BaSr$_{2}$Zn$_{3}$O$_{6}$ (#5), under 3 GPa pressure
functional: r²SCAN
remark: without LO-TO splitting
highest Γ-point phonon frequency: 672 cm^-1

B2S3 (Cmc21)
functional: r²SCAN
remark: without LO-TO splitting
highest Γ-point phonon frequency: 719 cm^-1

MgScInAl (#47)
functional: PBEsol
E$_{f}$: -0.37 eV atom⁻¹

MoCo3 (I4/mmm)
functional: EAM (force field)
minimum optical phonon frequency ω$_{min}$ at the Γ point (imaginary modes negative): 138.2 cm^-1

AuC$_{2}$N$_{3}$ (#63), +2.4% (001) biaxial strain
functional: HSE06+D3
remark: without LO-TO splitting
highest Γ-point phonon frequency: 2519 cm^-1

MgPb2S3 (Immm)
functional: optPBE-vdW
remark: doubtful: it includes the strain energy of another functional's geometry
E$_{f}$: -0.95 eV atom⁻¹

Ba$_{2}$Tl$_{2}$O$_{5}$ (#46), -2.4% (001) biaxial strain
functional: r²SCAN
length of lattice vector a: 16.79 Å
b-axis lattice constant: 6.133 Å
c lattice constant: 6.231 Å
D$_{calc}$: 7.903 g/cc
average nearest-neighbor distance: 2.256 Å
minimum distance from Ba to its nearest neighbors: 2.627 Å

In$_{2}$B$_{2}$N$_{2}$SbAs (#8)
functional: HSE06
E$_{f}$: 0.06 eV atom⁻¹

In3AlP2As2 (Amm2), +1.5% uniaxial strain along [001], other dimensions held
functional: DD-r2SCANH
computed smallest valence-to-conduction band gap at the same k-point: 1.362 eV

MgGeO3 (P21/m)
functional: HLE16
electron effective mass m*: 0.53 m0

Ac4N2S3 (C2/m)
functional: r²SCAN
remark: without LO-TO splitting
highest Γ-point phonon frequency: 533 cm^-1

RbCrS$_{2}$ (#160)
functional: r²SCAN
hole eff. mass (directional harmonic avg.): 2.277 m0
largest atomic spin magnetic moment: 2.982 μB